PBEsol on HSE06 geometries gives O on As's site with added H (charge 0; 4.4 Å into the In0.5Ga0.5As from the interface; nearest its centre are H at 0.5 Å, O at 0.5 Å and Ga at 2.1 Å) in a stack of Al<sub>2</sub>O<sub>3</sub>/As-terminated In<sub>0.5</sub>Ga<sub>0.5</sub>As(001) (remark: atoms' shifts narrowly missed their lab check; one small model of the interface; the alloy is an ordered stand-in) a defect-induced initial-state ΔE<sub>B</sub>(In 3d) for one atom at a distance of 4.4 Å from the defect center of 0.00 eV, a defect-induced initial-state ΔE<sub>B</sub>(Ga 2p) for one atom at a distance of 4.5 Å from the defect center of -0.03 eV, a defect-induced initial-state ΔE<sub>B</sub>(In 3d) for one atom at a distance of 4.6 Å from the defect center of 0.01 eV, a defect-induced initial-state ΔE<sub>B</sub>(As 3d) for one atom at a distance of 4.6 Å from the defect center of -0.31 eV and a defect-induced initial-state ΔE<sub>B</sub>(As 3d) for one atom at a distance of 4.8 Å from the defect center of -0.41 eV.